Simulation summary

Ba2PtO2F2 (I4/mmm) by r2SCAN (remark: doubtful) => lattice constant c 14.15 Å
KAsZr2O6 (No. 38), under an applied pressure of 6 GPa by r2SCAN => calculated band gap 3.77 eV